DFT results

r2SCAN meta-GGA run on Pt3Nb [P21/m], tin atom occupying a platinum lattice site (Sn_Pt) (site 3 of 4), 1 out of 24 finished: density of states N(E) averaged over approximately E_F ± 0.4 eV = 0.497 states/eV per atom
r²SCAN+rVV10 run on NiIrGe2Si2 [R-3m], neutral silicon on the iridium site (Si_Ir), 24-site supercell finished: density of states N(E) averaged over approximately E_F ± 0.4 eV = 0.304 states/eV per atom